Computed values

PBE0-D3(BJ)//ωB97X-D3(BJ) gives gaseous Zr(NMe2)2(OH)2 (name: bis(dimethylamido)dihydroxozirconium) (remark: not checked against measurements; the ion is at best metastable) an adiabatic electron affinity of -0.48 eV and an anion vertical detachment energy of 0.61 eV. ωB97M-V//ωB97X-D3(BJ) gives gaseous PH(tBu) (name: (tert-butyl)hydridophosphorus) (remark: not checked against measurements) a vertical ionization energy of 8.41 eV, an adiabatic ionization energy (the cation is rearranged) of 6.68 eV, a vertical electron affinity of 1.01 eV, an adiabatic electron affinity of 1.10 eV and an anion vertical detachment energy of 1.12 eV. PBEsol (partly with r²SCAN force constants) + T-matrix and Boltzmann transport gives Cl on O's site in beta-Ga2O3 [C2/m] (threefold (two octahedral Ga neighbors) O site, charge +1, no free-carrier scattering, 1e20 defects/cm³) (remark: the same calculation in r2SCAN missed its lab check on dopants that give free carriers) a mean phonon-defect scattering rate from the mass change alone (1.5 THz) of 0.035 ns⁻¹, a mean phonon-defect scattering rate from the mass change alone (2 THz) of 0.14 ns⁻¹, a mean phonon-defect scattering rate from the mass change alone (3 THz) of 0.58 ns⁻¹, a mean phonon-defect scattering rate from the mass change alone (4 THz) of 6.8 ns⁻¹ and a mean phonon-defect scattering rate from the mass change alone (6 THz) of 17 ns⁻¹. In experiments on MgO (Fm-3m), the band gap is 7.83 eV. r²SCAN+rVV10 gives the magnesium oxide MgO (remark: this method missed its lab check) a calculated band gap of 5.75 eV. hybrid DFT (HSE06) gives Mg_{i} in gallium arsenide GaAs a distance from the Mg atom to its nearest neighbour, As (charge +2) of 2.52 Å. LAK ΔSCF on r²SCAN geometries predicts that an O atom (neighbours Zn at 2.03 Å (which has 5 O), In at 2.04 Å (4 O), Zn at 2.04 Å (4 O), Zn at 2.15 Å (4 O); 2.38 Å from the defect) at an O vacancy holding one H (charge +1; as H on metal; the missing O was bonded to 1 In, 1 Ga and 1 Zn; nearest metals Ga at 1.8 Å, Zn at 2.1 Å, In at 2.4 Å, Zn at 3.0 Å and Ga at 3.5 Å) in glassy InGaZnO4 (remark: not checked against measurements; a learned potential made the glass; includes a lasting rearrangement of the glass; without the cell's charged background, about 0.2 eV higher per unit of positive charge) has a core-level O 1s binding-energy shift (relative to its element's mean in the defect-free film) of 0.13 eV. HISS predicts that a regular Al-O bond near the interface of amorphous Al2O3 on β-Ga2O3(-201) (1.7 Å into the amorphous Al2O3 from interface 1, total charge 0, reaction: among the atoms of Al-O + H2, a step that breaks Al-O and forms Al-H) (remark: one path at one site in one model; a more direct path may be much lower; an end point may not be fully relaxed; the path dips below its start; not checked against measurements) has a forward barrier of 0.22 eV. r²SCAN on r²SCAN+rVV10 geometries predicts that a C atom (bonded to H, 2 C and Pt) of intact adsorbed Pt(MeCp)Me3 on adsorbate-free Si(100) with buckled Si-Si dimers in a p(2×2) arrangement (coverage 0.85 × 10¹⁴ cm⁻²) (remark: partly dissociated, with a bond stretched by over 18%; at best metastable, as a reacted form is lower; less sure, as electrons probably drifted into a level that the hole pulls down) has a Bader charge of C (with the core hole, counting its charge) of -1.20 e and an adsorbate's gain of Bader electrons with the core hole (which overstates the charge transfer) of 0.26. DFT (r2SCAN) gives Mn_{i} in α-Si3N4 (remark: a lower state may be missing) a local moment on the Mn atom (charge 0, in its PAW sphere) of 3.05 μB and a local moment on the Mn atom (charge -4, in its PAW sphere) of 1.25 μB. HSE06 on r²SCAN geometries gives an In atom (neighbours O at 2.06, 2.12, 2.14 and 2.37 Å; nearest metal Zn at 2.80 Å; 1.93 Å from the defect) with the most spin in its sphere at an O vacancy holding one H (charge 0; as H on metal; the missing O was bonded to 2 Ga and 1 Zn; nearest metals In at 1.9 Å, Zn at 2.2 Å, Ga at 2.7 Å, In at 3.0 Å and Ga at 3.1 Å) in amorphous In-Ga-Zn-O (In:Ga:Zn = 1:1:2) (remark: not checked against measurements; a learned potential made the glass; it may ionize in a larger cell; this method's Ga and In couplings were 30 to 70% too small in two measured radicals; the isotropic part lacks core polarization; this form is never the stable one in HSE06) an isotropic ¹¹⁵In hyperfine coupling of 4380 MHz, a principal ¹¹⁵In hyperfine value (smallest in size) of 4293 MHz, a principal ¹¹⁵In hyperfine value (middle in size) of 4299 MHz and a principal ¹¹⁵In hyperfine value (largest in size) of 4548 MHz. HSE06 on r²SCAN geometries gives an O atom (bonded to 1 In and 2 Ga; 2.83 Å from the defect) at an O vacancy holding one H (charge +1; as H on metal; the missing O was bonded to 1 In, 2 Ga and 1 Zn; nearest metals Ga at 1.8 Å, In at 2.0 Å, Ga at 2.5 Å, Zn at 2.6 Å and Ga at 3.7 Å) in amorphous In-Ga-Zn-O (In:Ga:Zn = 1:2:1) (remark: such values missed their lab check; a learned potential made the glass) a quadrupole coupling C_Q of ¹⁷O of 5.23 MHz. HSE06 on r²SCAN geometries gives an O atom (bonded to 2 Ga and 1 Zn; 2.95 Å from the defect) at an O vacancy holding two H (charge +2; as one H on metal and a hydroxyl; the missing O was bonded to 2 Ga and 2 Zn; nearest metals Ga at 1.8 Å, Zn at 2.6 Å, Zn at 2.9 Å, Ga at 3.0 Å and Zn at 3.1 Å) in amorphous Ga-Zn-O with Ga:Zn = 1:1 (remark: such values missed their lab check; a learned potential made the glass) a quadrupole coupling C_Q of ¹⁷O of 5.64 MHz. hybrid DFT (HSE06) gives Fe_{i} in alpha-quartz SiO2 (charge +1, spin 3/2, about C2 symmetry, nucleus: Fe with 4 O at 2.11 Å, part of the defect and with the most spin) (remark: transition-metal guests' couplings missed their lab check; the orbital term is left out, and may be large) a principal ⁵⁷Fe hyperfine value (smallest in size) of -31.4 MHz, a principal ⁵⁷Fe hyperfine value (middle in size) of -32.1 MHz, a principal ⁵⁷Fe hyperfine value (largest in size) of -36.2 MHz and a core-polarization part of the isotropic ⁵⁷Fe hyperfine coupling of -31.5 MHz. hybrid DFT (HSE06) gives F_{C} in cubic diamond (C) (charge 0, spin 3/2, about C3v symmetry, nucleus: F with 1 C at 1.35 Å, part of the defect, 2.02 Å from the atom with the most spin) (remark: a state with opposed spins is lower; not HSE06's ground state) a net spin on the atom (in its Voronoi cell) of 0.196 electrons, a net s spin on the atom (in its PAW sphere) of 0.028 electrons and a net p spin on the atom (in its PAW sphere) of 0.105 electrons. RPBE gives the asymmetric 41.0° grain boundary (1 -11 7)/(3 -3 1) (Σ57) in fcc Ir (remark: not checked against measurements) a grain boundary energy of 1.64 J/m². harmonic transition-state theory on rev-vdW-DF2 gives the surface reaction CH2OH_ads → HCHO_ads + H_ads on NiSi(111), Ni/Si termination (remark: this method missed its lab check on barriers) a log10 of the forward rate constant in s⁻¹ (200 °C) of 10.7, a log10 of the forward rate constant in s⁻¹ (300 °C) of 11.1, a log10 of the forward rate constant in s⁻¹ (400 °C) of 11.3 and a log10 of the backward rate constant in s⁻¹ (300 °C, per site at unit coverages) of 1.4.